Simulation summary

| Compound | Symmetry | Functional | Remark | Hole effective mass (harmonic mean over directions) [m_0] |
|---|---|---|---|---|
| Mg3SrSiN4 | Cm, monoclinic | MS-PBEl | doubtful | 1.192 |